Within HISS, HfB2 (space group P-3m1) is found to have a density of states within about 0.4 eV of the Fermi level of 0.074 states/eV per atom.